First-principles data

| Formula | Space group | Theory | Remark | ΔE relative to Pna21 [meV per atom] |
|---|---|---|---|---|
| ilmenite CdTiO3 | R-3 | LDA | doubtful: it includes the strain energy of another functional's geometry | -22.92 |
| ordered Mg0.5Zn0.5O | P3m1, No. 156 | rigid-ion Morse (force field) | - | 1.77 |